Calculated properties

[DFT-r2SCAN] In-Ga-Zn oxide (amorphous, 3:1:2 metal atomic ratio), O atom (bonded to 1 In, 1 Ga and 1 Zn; 2.38 Å from the defect) at an O vacancy holding two H (charge 0; as two H on metals; the missing O was bonded to 2 In, 1 Ga and 1 Zn; nearest metals In at 2.1 Å, In at 2.1 Å, Ga at 2.3 Å, Zn at 2.8 Å and Ga at 3.3 Å) (remark: not checked against measurements; a learned potential made the glass; includes a lasting rearrangement of the glass; with the core hole its sign may differ): initial-state O 1s binding energy relative to the average for oxygen in the defect-free film = -0.27 eV, initial-state O 1s core-level binding energy shift relative to the same atom in the defect-free structure = -0.23 eV
[HSE06 on r2SCAN geometries] In-Ga-Zn oxide (amorphous, 2:3:1 metal atomic ratio), O vacancy (charge +1; the missing O was bonded to 2 Ga and 1 Zn; nearest metals Ga at 1.8 Å, Zn at 2.1 Å, Ga at 2.2 Å, Zn at 2.8 Å and Ga at 3.2 Å) (remark: not checked against measurements; a learned potential made the glass; it may ionize in a larger cell; this form is never the stable one in HSE06): standard deviation of the full EPR spectrum due to In, Ga and H hyperfine splittings = 114.2 mT, overall ESR hyperfine broadening from In, Ga and H nuclei (standard deviation σ, single dominant nucleus excluded) = 20.7 mT, participation ratio (PR) of the spin density as a fraction of a roughly 170-atom cell = 0.028
[transition-state theory on r2SCAN+rVV10] non-crystalline HfO2 with 6.7 surface OH groups per square nanometer, reaction [CH3O3S]* + Hf(NMe2)4 → NMe2* + [CH3O3S]Hf(NMe2)3* (Hf(NMe2)4 = tetrakis(dimethylamido)hafnium) at a full inhibitor layer of methanesulfonic acid (bound by MeSO3H + OH* → CH3SO3* + H2O; 4.2 per nm²), 1.19 nm² cell, gas at 10 Pa (remark: not checked against measurements; from a constrained structure, not a true saddle; in the adsorbed product the ligand only bridges to the surface; one patch of a glass that a learned potential made; the constraint may raise the top; the product can fall back, so it assumes a further step that takes 1 s; with estimated vibrations): log10 of the net rate per site in s⁻¹ at 150 °C, ignoring competing reactions = -30.3, log10 of the net rate per site in s⁻¹ at 250 °C, ignoring competing reactions = -28.5, log10 of the net rate per site in s⁻¹ at 350 °C, ignoring competing reactions = -27.3
[LAK on r2SCAN geometries] amorphous In-Ga-Zn oxide (In:Ga:Zn = 5:1:3), Zn atom (bonded to 4 O; 3.31 Å from the defect) at an O vacancy holding one H (charge -1; as H on metal; the missing O was bonded to 2 In, 1 Ga and 1 Zn; nearest metals Ga at 2.0 Å, In at 2.2 Å, In at 2.2 Å, Zn at 2.3 Å and In at 3.4 Å) (remark: such values missed their lab check; a learned potential made the glass; it may ionize in a larger cell; metals trap two of the electrons, and in HSE06 such forms are almost never as stable as charge +1; the sign means little, as η is near 1): electric quadrupole interaction constant C_Q(⁶⁷Zn) = -16.4 MHz
[LAK ΔSCF on r2SCAN geometries] In-Ga-Zn oxide (amorphous, 1:1:2 metal atomic ratio), metal with a share of the trapped electrons at interstitial H (charge -1; with two electrons trapped on metals) (remark: not checked against measurements; a learned potential made the glass; without the cell's charged background, about 0.2 eV higher per unit of positive charge; some sites may ionize in a larger cell; some sites aren't minima in HSE06; most sites include a lasting rearrangement of the glass; most sites are probably less stable than at charge +1): In 3d BE shift vs. the defect-free film's In mean (average of 20 In sites) = -0.46 eV, In 3d XPS binding-energy shift from the element's average in the defect-free film (lowest of 20 sites occupied by In) = -1.07 eV, In 3d core-level shift (CLS) from the mean In 3d BE of the defect-free film, maximum across the 20 sites that are In = 0.02 eV, site-averaged In 3d CLS in 3-fold oxygen coordination (8 sites, site BE minus mean In BE in the defect-free film) = -0.43 eV, site-averaged In 3d CLS in 4-fold oxygen coordination (9 sites, site BE minus mean In BE in the defect-free film) = -0.50 eV, site-averaged In 3d CLS in 5-fold oxygen coordination (3 sites, site BE minus mean In BE in the defect-free film) = -0.41 eV
[r2SCAN on r2SCAN+rVV10 geometries] 180° domain boundary on (10-10) in wurtzite Al0.926Mg0.037Hf0.037N, the zigzag inversion boundary IDB*, one random arrangement of 216 sites (remark: not checked against measurements): domain wall energy density = 221 mJ/m², average domain wall migration barrier per unit area for a one-step advance of a flat wall = 481 mJ/m²
[DFT-HSE06] wurtzite AlN with Lu on 41.7% of the cation sites, stress-free, one quasi-random Al28Lu20N48 cell: open-circuit longitudinal sound velocity along the c axis = 6.01 km/s
[PBEsol ΔSCF on HSE06 geometries] SiO2-covered Si(001) (model #2), added N atom (bonded to 2 H at 1.00 to 1.01 Å and 1 Si at 1.72 Å; 0.4 Å into the amorphous SiO2 from the interface) at a regular Si-Si bond with added H and NH2 (charge 0; 0.4 Å into the Si from the interface) in a stack (remark: atoms' shifts narrowly missed their lab check; one small model of the interface): N 1s core-level binding energy referenced to the Si VBM, calibrated against one measured line = 398.25 eV
[r2SCAN-D4//PBE0-D3(BJ)] gas-phase reaction Ta(O)Et3 → Ta(O)HEt2 + C2H4 (remark: not checked against measurements): enthalpy of reaction at 298 K = 132.3 kJ/mol
[rev-vdW-DF2] 4-atom Mo nucleus on low-cristobalite SiO2(101) covered with 4.9 Si-CH3 moieties per nm², lowest form found, unreacted with the surface (remark: the same calculation in r2SCAN+rVV10 missed its lab check; rests on an intact structure that is metastable against reacting with the surface; a cluster changed between flat and heaped in this method): energy gain per atom on clustering of isolated adatoms (positive if clustering is favourable) = 2.95 eV, energy to remove one atom from the cluster as an isolated adatom = 4.73 eV, fragmentation energy into adsorbed clusters of 2 and 2 atoms = 3.05 eV
[RPBE] cubic copper (Cu) (Fm-3m), F interstitial (remark: not checked against measurements): relative formation energy of F (most stable site = 0) = 0.86 eV
[r2SCAN ΔSCF on r2SCAN+rVV10 geometries] clean C54-TiSi2(001) slab, C atom (bonded to 3 H and C) of intact adsorbed BuSH, coverage 0.64 per nm² (remark: its lab check passed, but had no case like this; the thin slab distorts; the surface is metastable, as it has a lower form): C 1s core-level binding energy (CLBE, Fermi-level reference, aligned to one measured peak) = 285.48 eV
[r2SCAN on r2SCAN+rVV10 geometries] H-free a-SiO_xC_y with 9 at.% C (cell composition Si42C10O64), one NH3 molecule, at one cell's lowest site, centred 2.29 Å from the nearest atom of the undisturbed glass, closest contact N to Si 1.96 Å (remark: not checked against measurements; the glass is a bond-switching model; for the intact gas, which may also react with the glass): incorporation energy relative to the isolated gas species (negative if bound) = -1.13 eV
[r2SCAN+rVV10] amorphous SiOₓ with x = 1.5 (modelled as Si44O66), reaction Si-Si + NH3 → Si-NH2 + H-Si of one molecule with one Si-Si bond, at one 2.42 Å bond picked for a low transition state, with the attacked Si bonded to 2 O and 2 Si, and the leaving Si to 2 O and 2 Si at angles of 102°, 111° and 117° to the bond (remark: the glass is a bond-switching model): calculated electronic gap of the cell at k = 0 before the gas molecule enters = 3.04 eV, calculated zone-center band gap of the supercell with the intact molecule next to the reaction site = 2.43 eV, calculated supercell bandgap at the Γ point in the transition state = 1.85 eV, calculated zone-center band gap of the reacted supercell = 3.26 eV
[DFT-r2SCAN] hexagonal germanium(IV) oxide, N interstitial, in the lowest form on its migration path (remark: a rival form or path lies close; not checked against measurements): relaxation volume ΔV_rel of the -1 charge state, Fermi energy at the valence band edge = 7.4 Å³, charge-state -1 relaxation volume, Fermi level pinned to the conduction band edge = 0.7 Å³
[HSE06 ΔSCF on r2SCAN geometries] a-InGaZnO4 at a low density of 5.24 g/cm³, O atom (neighbours Ga at 1.90 Å (which has 4 O), Ga at 1.90 Å (5 O), Zn at 2.03 Å (5 O), Zn at 2.23 Å (4 O); 3.82 Å from the defect) at an O vacancy holding two H (charge 0; as two H on metals; the missing O was bonded to 2 In and 2 Zn; nearest metals In at 1.9 Å, In at 2.2 Å, Zn at 2.3 Å, Zn at 2.3 Å and Ga at 3.4 Å) (remark: not checked against measurements; a learned potential made the glass): O 1s core-level binding energy shift relative to the O average in the defect-free film = 0.44 eV